Calculated properties

## amorphous InGaZnO4 (cooled at 270 K/ps), O atom (of a hydroxyl; neighbours Ga at 1.97 Å (which has 5 O), In at 2.22 Å (6 O), In at 2.48 Å (6 O); H at 0.978 Å; 0.98 Å from the defect) at an O vacancy holding two H (charge +2; as one H on metal and a hydroxyl; the missing O was bonded to 2 In and 2 Zn; nearest metals Zn at 1.7 Å, Zn at 1.9 Å, In at 2.9 Å, In at 3.4 Å and Ga at 3.5 Å)
DFT-r2SCAN results
remark: such values missed their lab check; a learned potential made the glass; includes a lasting rearrangement of the glass
NQCC C_Q for ¹⁷O: -5.62 MHz
quadrupolar asymmetry parameter η_Q: 0.32